DFT results

Within r2SCAN + SOC, holes in Ba3P4O13 in P-1 (remark: The holes are so heavy that they may hop rather than move in bands, which the calculation assumes) is found to have a Seebeck coefficient at 900 K and a carrier concentration of 1e+18 cm⁻³ of 814 μV K⁻¹, a Seebeck coefficient at 900 K and a carrier concentration of 1e+19 cm⁻³ of 616 μV K⁻¹, a Seebeck coefficient at 900 K and a carrier concentration of 1e+20 cm⁻³ of 418 μV K⁻¹ and a Seebeck coefficient at 900 K and a carrier concentration of 1e+21 cm⁻³ of 221 μV K⁻¹.
AsS2 in C2 (300 K) was studied in r2SCAN+rVV10, where its Λ_median of heat-carrying phonons equals 14 nm, its median group velocity vg of the heat carriers equals 1.9 km s⁻¹ and its median phonon lifetime (heat-carrying modes) equals 6.3 ps.
TaIr7 in Fm-3m (at 600 K) was studied in r2SCAN meta-GGA, where its cubic anharmonic force as a percentage of the harmonic force at classical thermal displacements equals 19 and its 100 × τ_4ph⁻¹/τ_total⁻¹ for heat-carrying modes equals 38.
Bi4SiSe7 in P-3m1 was studied in r2SCAN + SOC (remark: The undoped crystal's own electrons and holes change the coefficient by 10 μV/K or more up to 10¹⁹ per cm³ at 300 K, up to 10²⁰ at 600 K and up to 10²¹ at 900 K, and the second set's often at heavier doping and lower temperature too. Those values, of which some even have their sign reversed, hang on the gap, and on giving electrons and holes the same relaxation time. r2SCAN usually makes a gap too narrow. HSE06 gives these bands a gap of 0.22 eV), where its intrinsic charge-carrier density (ni, 300 K) equals 1.1e+18 cm^-3, its intrinsic charge-carrier density (ni, 600 K) equals 1.4e+19 cm^-3 and its intrinsic charge-carrier density (ni, 900 K) equals 4.6e+19 cm^-3.
Ca2Si5N8 in Cc (600 K) was studied in r2SCAN meta-GGA, where its lattice thermal conductivity along the a axis equals 4.0 W/m-K, its lattice contribution to the b-axis thermal conductivity equals 2.9 W/m-K and its phonon thermal conductivity parallel to c equals 4.2 W/m-K.
Within HSE06 + SOC, holes in CaTiS3 in Pnma is found to have a Seebeck coefficient at 300 K and a carrier concentration of 1e+18 cm⁻³ of 377 μV K⁻¹, a Seebeck coefficient at 300 K and a carrier concentration of 1e+19 cm⁻³ of 199 μV K⁻¹, a Seebeck coefficient at 300 K and a carrier concentration of 1e+20 cm⁻³ of 87 μV K⁻¹ and a Seebeck coefficient at 300 K and a carrier concentration of 1e+21 cm⁻³ of 42 μV K⁻¹.
Within r2SCAN + SOC, holes in Ge3Te2Se in P-3m1 (remark: The undoped crystal's own electrons and holes change the coefficient by 10 μV/K or more up to 10¹⁸ per cm³ at 300 K, up to 10¹⁹ at 600 K and up to 10²⁰ at 900 K, and the second set's often at heavier doping and lower temperature too. Those values hang on the gap, and on giving electrons and holes the same relaxation time. r2SCAN usually makes a gap too narrow. HSE06 gives these bands a gap of 0.29 eV) is found to have a Seebeck coefficient at 900 K and a carrier concentration of 1e+18 cm⁻³ of 51 μV K⁻¹, a Seebeck coefficient at 900 K and a carrier concentration of 1e+19 cm⁻³ of 97 μV K⁻¹, a Seebeck coefficient at 900 K and a carrier concentration of 1e+20 cm⁻³ of 192 μV K⁻¹ and a Seebeck coefficient at 900 K and a carrier concentration of 1e+21 cm⁻³ of 95 μV K⁻¹.
CuAlSnS4 in Imma was studied in r2SCAN meta-GGA, where its E_above_hull equals 0.0 meV/atom, its cohesive energy per atom equals 3.99 eV/atom, its calculated density equals 4.22 g/cc and its E_form (SOC) equals -0.767 eV/atom. When CuAlSnS4 (α, cubic) is measured, the density is 4.08 g/cm³ (direct density measurement).
Ca3Sc2Ge3O12 garnet was studied in r2SCAN meta-GGA, where its electronic dielectric constant equals 3.54, its ε0 − ε∞ equals 7.90, its refr. index equals 1.88, its birefringence equals 0.000, its reflectance R (hν < Eg) equals 0.094 and its electronic polarizability volume equals 26.8 Å³ per formula unit.
LiCaMgSiN3 in C2/m was studied in r2SCAN meta-GGA, where its position of the strongest infrared absorption band equals 876 cm-1, its integrated IR intensity (strongest peak) equals 1219 km/mol, its IR intensity summed over all modes equals 6485 km/mol and its ωLO,max equals 983 cm-1.
SrTeS3 in Pna2_1 was studied in r2SCAN+rVV10, where its nonpolar reference energy per atom above the polar state equals 70.9 meV/atom.
Within r2SCAN + SOC, electrons in Ba2CaWN4 in Fddd is found to have a Seebeck coefficient at 600 K and a carrier concentration of 1e+18 cm⁻³ of -688 μV K⁻¹, a Seebeck coefficient at 600 K and a carrier concentration of 1e+19 cm⁻³ of -490 μV K⁻¹, a Seebeck coefficient at 600 K and a carrier concentration of 1e+20 cm⁻³ of -295 μV K⁻¹ and a Seebeck coefficient at 600 K and a carrier concentration of 1e+21 cm⁻³ of -116 μV K⁻¹.
Ag2In2SiSe6 in Cc was studied in HSE06 + SOC, where its intrinsic Seebeck coefficient at 900 K equals -648 μV K⁻¹.
BaZnV2O7 in P2_1/c was studied in r2SCAN meta-GGA, where its single-axis rms displacement u_rms (Ba, 298 K) equals 0.118 Å, its single-axis rms displacement u_rms (Zn, 298 K) equals 0.112 Å, its single-axis rms displacement u_rms (V, 298 K) equals 0.097 Å and its single-axis rms displacement u_rms (O, 298 K) equals 0.127 Å.
Holes in LaWBO6 in P2_1 was studied in r2SCAN + SOC, where its Seebeck coefficient at 300 K and a carrier concentration of 1e+18 cm⁻³ equals 738 μV K⁻¹, its Seebeck coefficient at 300 K and a carrier concentration of 1e+19 cm⁻³ equals 540 μV K⁻¹, its Seebeck coefficient at 300 K and a carrier concentration of 1e+20 cm⁻³ equals 345 μV K⁻¹ and its Seebeck coefficient at 300 K and a carrier concentration of 1e+21 cm⁻³ equals 166 μV K⁻¹.
CdIn2SnAs4 in I-42m (600 K) was studied in r2SCAN+rVV10, where its lattice contribution to the thermal conductivity equals 5.1 W/m-K, its κL (isotopically pure) equals 5.1 W/m-K, its phonon thermal conductivity for a grain size of 100 nm equals 2.5 W/m-K, its thermal diffusivity due to phonons equals 3.5 mm²/s, its volumetric heat capacity at constant volume equals 1.46 MJ/(m³ K) and its heat-capacity-weighted mean anharmonic linewidth relative to frequency (%) equals 2.6.